Simulation summary

Compound, Case, Functional, Remark, N(E_F) in cation plane 1 [per eV per cation], N(E_F) in cation plane 2 [per eV per cation], N(E_F) in cation plane 3 [per eV per cation], N(E_F) in cation plane 4 [per eV per cation], N(E_F) in cation plane 5 [per eV per cation], N(E_F) in cation plane 6 [per eV per cation]
tetragonal (P4mm) PbZr0.5Ti0.5O3(001) sandwiched between SrO-terminated SrVO3(001) electrodes under short-circuit conditions, "17 cation planes thick, ending in (Zr,Ti)O2, ordered alloy, cubic perovskite SrVO3 strained to fit the film, abrupt single-domain model, planes counted from the interface that the polarization points away from", r2SCAN+rVV10, not checked against measurements, 0.00078, 8e-05, 1.2e-05, 1.9e-06, 4.9e-07, 4.8e-08
tetragonal KNbO3(001) thin film (space group P4mm) with platinum (001) top and bottom electrodes shorted together, "16 cation planes thick, ending in NbO2 below and KO above, fcc Pt strained to fit the film, abrupt single-domain model, polarized toward the top interface, reached by spontaneous reversal from the opposite polarity, planes counted from the interface that the polarization points away from", r2SCAN+rVV10, not checked against measurements, 0.18, 0.0054, 0.0088, 0.00014, 0.00070, 8.3e-06
ferroelectric o-phase (Pca21) HfO2 (001) layer between two grounded W (110) contacts, "8 cation planes thick, bcc W strained to fit the film, abrupt single-domain model, polarization counted from cubic fluorite, with 1/2 O added for each outermost cation at its top interface, polarized away from the top interface, planes counted from the interface that the polarization points away from", r2SCAN+rVV10, not checked against measurements, 0.070, 0.0030, 0.00019, 1.6e-05, 5.1e-05, 0.00063
ferroelectric o-phase (Pca21) Hf0.5Zr0.5O2 (001) layer between two grounded W (110) contacts, "8 cation planes thick, ordered alloy, bcc W strained to fit the film, abrupt single-domain model, polarization counted from cubic fluorite, with Mo in place of all the outermost cations and 1 O added for each outermost cation at its top interface, polarized toward the top interface, planes counted from the interface that the polarization points away from", r2SCAN+rVV10, not checked against measurements, 0.096, 0.0055, 0.00028, 2.3e-05, 9.3e-05, 0.0013
ferroelectric o-phase (Pca21) Hf0.5Zr0.5O2 (111) layer between two grounded Ru (0001) contacts, "6 cation planes thick, ordered alloy, hcp Ru strained to fit the film, abrupt single-domain model, polarization counted from cubic fluorite, with Zn in place of all the outermost cations and 1 O removed for each outermost cation at its top interface, polarized away from the top interface, planes counted from the interface that the polarization points away from", r2SCAN+rVV10, not checked against measurements, 0.096, 0.0091, 0.00045, 0.00031, 0.0056, 0.12
ferroelectric o-phase (Pca21) HfO2 (111) layer between two grounded Ru (0001) contacts, "6 cation planes thick, hcp Ru strained to fit the film, abrupt single-domain model, polarization counted from cubic fluorite, with 1/2 H added for each outermost cation at its top interface, polarized away from the top interface, planes counted from the interface that the polarization points away from", r2SCAN+rVV10, not checked against measurements, 0.020, 0.0011, 7.9e-05, 0.00029, 0.0055, 0.12
a shorted capacitor of wurtzite Al0.67Sc0.33N (0001) between Ti-ended TiN(111) electrodes, "8 cation planes thick, ordered alloy with zigzag chains of the rarer cation, rock-salt TiN strained to fit the film, abrupt single-domain model, with 1 N removed and 1 O added for each outermost cation at its top interface, polarized away from the top interface, planes counted from the interface that the polarization points away from", r2SCAN+rVV10, not checked against measurements; the electrode is strained by up to 5.6%, 0.082, 0.0055, 0.00087, 0.00013, 0.00021, 0.00090
short-circuited RuAl(001)/wz-Zn0.67Mg0.33O(0001)/RuAl(001) heterostructure with each electrode terminated by its Al plane, "8 cation planes thick, ordered alloy with zigzag chains of the rarer cation, CsCl-type RuAl strained to fit the film, abrupt single-domain model, planes counted from the interface that the polarization points away from", r2SCAN+rVV10, not checked against measurements; the electrode is strained by up to 5.9%, 0.013, 0.0047, 0.0076, 0.010, 0.011, 0.010
polar o-phase (Pca21) Hf0.5Zr0.5O2 (111) layer between two grounded Pt (111) contacts, "6 cation planes thick, ordered alloy, fcc Pt strained to fit the film, abrupt single-domain model, polarization counted from cubic fluorite, with 1/2 H added for each outermost cation at its top interface, polarized toward the top interface, planes counted from the interface that the polarization points away from", r2SCAN+rVV10, not checked against measurements; an electrode reconstructed, 0.030, 0.0020, 0.00012, 0.00013, 0.0023, 0.038
polar Pca2_1 Hf0.5Zr0.5O2(001) slab between the O faces of two RuO2(100) electrodes shorted together, "8 cation planes thick, ordered alloy, rutile RuO2 strained to fit the film, abrupt single-domain model, polarization counted from cubic fluorite, with 1/2 O removed for each outermost cation at its top interface, polarized toward the top interface, polarity named as it started, planes counted from the interface that the polarization points away from", r2SCAN+rVV10, "not checked against measurements; the film didn't stay uniform, so its phase and any polarization are only the starting ones; the relaxation didn't fully converge; an electrode reconstructed", 0.046, 0.0021, 0.00016, 1.5e-05, 1.5e-05, 0.00015
wurtzite Al0.67Sc0.33N(0001) film sandwiched between two Mo(110) electrodes under short-circuit boundary conditions, "8 cation planes thick, ordered alloy with zigzag chains of the rarer cation, bcc Mo strained to fit the film, single domain, with In in place of all the outermost cations at its top interface, polarized toward the top interface, planes counted from the interface that the polarization points away from", r2SCAN+rVV10, not checked against measurements; an interface reacted, 0.043, 0.0047, 0.00063, 0.00011, 0.00019, 0.0012